- bare Cu(111), ordered monolayer of the phosphonic acid C8H19O3P (R-PO(OH)2 → RPO3H* + ½ H2, R = octyl), 4.55 molecules per nm², 1 per cell: optB88-vdW on rev-vdW-DF2 geometries (remark: not checked against measurements) reaction energy per molecule (from the uncoated surface and the gas, negative if favourable) -2.31 eV
- adsorbate-free α-Al2O3(0001), ordered monolayer of the thiol C12H26S (R-SH → RS* + H*, R = dodecyl, H* on a surface anion), 3.41 molecules per nm², 2 per cell: r²SCAN+rVV10 on rev-vdW-DF2 geometries (remark: not checked against measurements) reaction energy per molecule (from the uncoated surface and the gas, negative if favourable) -2.44 eV
- H–Si(111) (one H on each surface Si), ordered monolayer of the alkyne C14H26 (Si-H* + R-C≡CH → Si-CH=CHR*, R = dodecyl), 3.91 molecules per nm², 2 per cell: r²SCAN+rVV10 on rev-vdW-DF2 geometries (remark: not checked against measurements) reaction energy per molecule (from the uncoated surface and the gas, negative if favourable) -3.07 eV
- bare Ru(0001), ordered monolayer of the thiol C12H26S (R-SH → RS* + ½ H2, R = dodecyl), 5.29 molecules per nm², 1 per cell: BEEF-vdW on rev-vdW-DF2 geometries (remark: not checked against measurements) reaction energy per molecule (from the uncoated surface and the gas, negative if favourable) -2.62 eV, work function of the uncoated surface 5.23 eV
- clean (001) surface of monoclinic WO3, ordered monolayer of the phosphonic acid C12H11O3P (R-PO(OH)2 → RPO3H* + H*, R = biphenyl-4-yl, H* on a surface anion), 1.84 molecules per nm², 1 per cell: BEEF-vdW on rev-vdW-DF2 geometries (remark: not checked against measurements; protons moved, so the layer isn't quite the equation's product) reaction energy per molecule (from the uncoated surface and the gas, negative if favourable) -1.87 eV
- Co(0001) (clean surface), ordered monolayer of the phosphonic acid C11H25O3P (R-PO(OH)2 → RPO3H* + ½ H2, R = undecyl), 4.76 molecules per nm², 1 per cell: optB88-vdW on rev-vdW-DF2 geometries (remark: not checked against measurements) reaction energy per molecule (from the uncoated surface and the gas, negative if favourable) -3.03 eV
- bare monoclinic HfO2(001), ordered monolayer of the alcohol C8H18O (R-OH → RO* + H*, R = octyl, H* on a surface anion), 3.79 molecules per nm², 1 per cell: rev-vdW-DF2 (remark: not checked against measurements) reaction energy per molecule (from the uncoated surface and the gas, negative if favourable) -2.69 eV, reaction energy per area (from the uncoated surface and the gas, negative if favourable) -10.2 eV/nm²
- clean (100) facet of TiN, ordered monolayer of the carboxylic acid C11H5F17O2 (R-COOH → RCOO* + ½ H2, R = 1H,1H,2H,2H-perfluorodecyl), 3.2 molecules per nm², 2 per cell: r²SCAN+rVV10 on rev-vdW-DF2 geometries (remark: not checked against measurements) reaction energy per molecule (from the uncoated surface and the gas, negative if favourable) -3.28 eV, work function of the uncoated surface 2.79 eV
- clean (-111) surface of monoclinic ZrO2, ordered monolayer of the alcohol C12H26O (R-OH → RO* + H*, R = dodecyl, H* on a surface anion), 2.25 molecules per nm², 1 per cell: rev-vdW-DF2 (remark: not checked against measurements) reaction energy per molecule (from the uncoated surface and the gas, negative if favourable) -2.31 eV, reaction energy per area (from the uncoated surface and the gas, negative if favourable) -5.2 eV/nm²
- clean (111) facet of Cu2O, ordered monolayer of the carboxylic acid C13H23F3O2 (R-COOH → RCOO* + H*, R = 12,12,12-trifluorododecyl, H* on a surface anion), 2.15 molecules per nm², 2 per cell: r²SCAN+rVV10 on rev-vdW-DF2 geometries (remark: not checked against measurements; a non-stoichiometric surface may be more stable; protons moved, so the layer isn't quite the equation's product; includes a rearrangement of the surface) reaction energy per molecule (from the uncoated surface and the gas, negative if favourable) -2.34 eV
- W(110) (clean surface), ordered monolayer of the carboxylic acid C12H24O3 (R-COOH → RCOO* + ½ H2, R = 11-hydroxyundecyl), 4.04 molecules per nm², 2 per cell: r²SCAN+rVV10 on rev-vdW-DF2 geometries (remark: not checked against measurements) reaction energy per molecule (from the uncoated surface and the gas, negative if favourable) -3.21 eV, work function of the uncoated surface 5.01 eV
- Mo(110) (clean surface), ordered monolayer of the phosphonic acid C11H25O3P (R-PO(OH)2 → RPO3H* + ½ H2, R = undecyl), 4.77 molecules per nm², 1 per cell: r²SCAN+rVV10 on rev-vdW-DF2 geometries (remark: not checked against measurements) reaction energy per molecule (from the uncoated surface and the gas, negative if favourable) -3.94 eV, work function of the uncoated surface 4.76 eV
- silanol-terminated (101) alpha-cristobalite SiO2 with 4.9 Q³ Si-OH sites per nm², ordered monolayer of the aminosilane C15H35NOSi (O-H* + R-SiMe2(NMe2) → O-SiMe2R* + HNMe2, R = 11-hydroxyundecyl), 2.45 molecules per nm², 2 per cell: BEEF-vdW on rev-vdW-DF2 geometries (remark: not checked against measurements) reaction energy per molecule (from the uncoated surface and the gas, negative if favourable) -1.46 eV
- bare wurtzite ZnO(10-10), ordered monolayer of the thiol C18H38S (R-SH → RS* + H*, R = octadecyl, H* on a surface anion), 3.98 molecules per nm², 2 per cell: BEEF-vdW on rev-vdW-DF2 geometries (remark: not checked against measurements) reaction energy per molecule (from the uncoated surface and the gas, negative if favourable) -2.78 eV